{"compound": "WCuAl", "space_group": "P3112", "system": "(0001) surface, 10.6 Å film", "method": "rMS-RPBEl", "remark": "doubtful: it includes the strain energy of another functional's geometry", "surface energy per unit area [J/m^2]": 1.73}
{"compound": "VRh₅ intermetallic", "space_group": "No. 65", "system": "(010) surface plane, 11.2 Å film", "method": "r2SCAN+SOC", "remark": "doubtful: it includes the strain energy of another functional's geometry", "surface energy per unit area [J/m^2]": 2.34}
{"compound": "Ti4SnTe8", "space_group": "F-43m", "system": "(001) surface, 11.2 Å film", "method": "GGA-PBEsol", "surface energy per unit area [J/m^2]": 0.28}
{"compound": "tetragonal AuCsBr₃ perovskite (100)", "system": "3.8 Å film", "method": "WC", "remark": "doubtful: it includes the strain energy of another functional's geometry", "surface energy per unit area [J/m^2]": 0.17}
{"compound": "Zn₅SeTe₄ (100)", "space_group": "No. 119", "system": "6.4 Å film", "method": "GGA-PBEsol", "surface energy per unit area [J/m^2]": 0.36}
{"compound": "GaInNAs (010)", "space_group": "No. 8", "system": "7.4 Å film", "method": "PET-OMAD-S (machine-learned potential)", "surface energy per unit area [J/m^2]": 0.33}
{"compound": "Sr₂NiCu intermetallic", "space_group": "No. 160", "system": "(11-20) surface plane, 8.3 Å film", "method": "r2SCAN+rVV10", "surface energy per unit area [J/m^2]": 0.82}
{"compound": "MgLaZnIn intermetallic", "space_group": "No. 216", "system": "(110) surface plane, 5.1 Å film", "method": "MACE-MPA-0 (machine-learned potential)", "surface energy per unit area [J/m^2]": 0.65}